{"compound": "SbAsTe3", "space_group": "Pnma", "method": "PBEsol+D3", "conduction-band effective mass [mₑ]": 0.19}
{"compound": "Zr3Ga5(100)", "space_group": "Cmcm", "system": "film thickness 8.8 Å", "method": "HSE", "E_vac − EF [eV]": 3.92}
{"compound": "CaCu3S3", "space_group": "R-3", "system": "magnesium atom occupying a calcium lattice site, 1 of 4 replaced", "method": "HSE", "D(E) averaged from about 0.4 eV below to about 0.4 eV above EF [states/eV per atom]": 0.463}
{"compound": "LaAuIn3", "space_group": "Fmm2", "method": "BEEF-vdW", "V/N [Å^3/atom]": 26.8}